Calculated properties

Within optB88-vdW, ordered Hf0.5Zr0.5Se0.5Te1.5 [P3m1] is found to have an average DOS within approximately ±0.4 eV of the Fermi level of 0.267 states/eV per atom.
Ta substituting for Nb in NbWS2Te2 [P3m1] (11.1% Ta) was studied in DFT-r2SCAN (remark: doubtful: the cells may differ in a second way, such as a distortion that only some of them made, so their differences needn't come from the stated change), where its average DOS within approximately ±0.4 eV of the Fermi level equals 0.374 states/eV per atom.
Ga substituting for Sn (next to 1 Si and 3 Sn) in Sn2GeSi [R3m] (1 in 14) was studied in PW91, where its average DOS within approximately ±0.4 eV of the Fermi level equals 0.202 states/eV per atom.
Within rev-vdW-DF2, a neutral W vacancy (site 1 of 2) in WC [R3m] (28-atom cell) is found to have an average DOS within approximately ±0.4 eV of the Fermi level of 0.450 states/eV per atom.
Within DFT-r2SCAN, B1 zirconium nitride is found to have an average DOS within approximately ±0.4 eV of the Fermi level of 0.322 states/eV per atom.
A neutral Ag antisite on the W site (site 2 of 2) in AgW3 [P2/m] (24-atom simulation cell) was studied in DFT-PBE, where its average DOS within approximately ±0.4 eV of the Fermi level equals 0.634 states/eV per atom.
Within DFT-r2SCAN, a neutral Sn antisite on the In site (next to 10 In and 2 Sn) in SnIn5 [R32] (+2% biaxial strain in the (0001) plane, 24-atom supercell) is found to have an average DOS within approximately ±0.4 eV of the Fermi level of 0.454 states/eV per atom.
Within DFT-PBE, Ag substituting for Li in Li [P-3m1] (1 in 72) is found to have an average DOS within approximately ±0.4 eV of the Fermi level of 0.463 states/eV per atom.
Within DFT-PBE, a neutral Ga vacancy (6-fold site) in Ru3Ga4 [P-1] (35-atom cell) is found to have an average DOS within approximately ±0.4 eV of the Fermi level of 0.729 states/eV per atom.
Within DFT-PBE, CsCl-type ruthenium monosilicide [Pm-3m] (remark: doubtful) is found to have an average DOS within approximately ±0.4 eV of the Fermi level of 0.155 states/eV per atom.
NiSi2 [Fm-3m] was studied in DFT (LDA), where its average DOS within approximately ±0.4 eV of the Fermi level equals 0.282 states/eV per atom.
WTaS2Se2 [P3m1] was studied in DFT (LDA), where its average DOS within approximately ±0.4 eV of the Fermi level equals 0.368 states/eV per atom.